Computed values

AlGa2ScN4 in Cmmm (+3% isotropic strain within the (010) plane) was studied in mBEEF, where its average volume per atom equals 10.0 A^3/atom.